Computed values

Compound	Symmetry	Theory	Static ε_r	expt.
ordered Ga0.5Al1.5O3	Pna21	r2SCAN meta-GGA	11.2	-
Ti2O5C2N2	P-1	r²SCAN+rVV10	22.6	-
ordered ZnSe0.5S1.5	P21	r2SCAN meta-GGA	18.7	-
ordered In0.5Al0.5BO3	R-3	HSE06 hybrid DFT	8.8	-
NaLiNb2O6	R3	r2SCAN meta-GGA	33.9	-
BaB2O4	R-3c	r2SCAN meta-GGA	6.9	BaB2O4 (β, R3c): static permittivity = 8.1 (single crystal, along c, unclamped)
WSc2O6	P212121	DFT (PBEsol)	28.0	-
ThMgO3	Pnma	r2SCAN meta-GGA	27.6	-
AuCsF4	I-4m2	r2SCAN meta-GGA	3.3	-
Zr3Lu2O9	P1	r2SCAN meta-GGA	32.6	-
TlNaSe2	R-3m	r2SCAN meta-GGA	24.9	-
KHCO2	Cmcm	r2SCAN meta-GGA	5.2	-
SnPtSe	P213	r2SCAN meta-GGA	29.2	-
Li3NbO4	Pmn21	r2SCAN meta-GGA	6.5	Li3NbO4 (I-43m): static permittivity = 15.8 (ceramic, at microwave frequency, sintered at 930 C for 2 h)
Ti2Nd2O7	P-1	r2SCAN meta-GGA	46.0	Ti2Nd2O7 ((110) layered perovskite, P21): static permittivity = 36.5 (at microwave frequency)
Na3H3O2	C2	r2SCAN meta-GGA	8.0	-